{"compound": "reaction Ru(cymene)(tmm)* + O* → Ru(cyclo[C(C(CH3)2)CHCHC(CH3)CHCH])(tmm)* + OH* on Ru(0001) precovered with 7.5 O per nm²", "system": "1.59 nm² cell, cymene: p-cymene, tmm: trimethylenemethane", "method": "optB88-vdW//rev-vdW-DF2", "remark": "the same calculation in rev-vdW-DF2 missed its lab check on clean surfaces' barriers", "activation barrier from the separately adsorbed reactants [eV]": 1.19}